First-principles data

[DD-RSH-CAM] ZrSiO4 (I41/amd), interstitial Pd: minimum Pd–Si interatomic distance in charge state -3 = 2.22 Å